CdZnW2O8 (space group P2, #3), sheared by +3% between the [001] and [010] axes by MACE-MPA-0 (machine-learned potential) => energy relative to the unstrained cell 1.996 meV/atom, shear stress 1.708 GPa
copper(I) sulfide (space group P4_32_12, #96), +1% uniaxial deformation along [110], cell otherwise fixed by r²SCAN+D3(BJ)-ATM => energy relative to the unstrained cell 0.671 meV/atom, uniaxial stress, positive in tension 1.493 GPa
In3AuSn (space group Cm, #8), +2.4% isotropic strain within the (001) plane by PBEsol => lattice constant a 22.64 Å, lattice constant b 3.581 Å, lattice constant c 3.104 Å, density 8.895 g/cm³, mean distance to the nearest neighbour 3.014 Å, shortest distance from Sn to its first shell of neighbours 3.104 Å
CaMg4Zr (space group P-6m2) by PBEsol => density of states within about 0.4 eV of the Fermi level 0.987 states/eV per atom